DFT results

Formula; Space group; Theory; Nearest-neighbour bond length d(P–O) [angstrom]; Nearest-neighbour bond length d(Ca–F) [angstrom]; Nearest-neighbour bond length d(Ca–O) [angstrom]; Nearest-neighbour bond length d(Sr–O) [angstrom]
SrCa4(PO4)3F; P63; DFT (r2SCAN); 1.54; 2.30; 2.38; 2.53